Calculations on Pb2HgS3 (Cmcm) with DFT (r2SCAN) yield a volume per atom of 25.1 Å^3/atom.